Computed values

| compound | system | method | average AIM (Bader) charge of Hf [e] | average AIM (Bader) charge of Zr [e] | average AIM (Bader) charge of O [e] |
|---|---|---|---|---|---|
| monoclinic polymorph of Hf0.5Zr0.5O2 (space group P21/c) | coherent with the (011) plane of the polar phase at 0% biaxial strain, in its own most stable orientation, one SQS supercell (Hf16Zr16O64) | r2SCAN+rVV10 | 2.73 | 2.69 | -1.36 |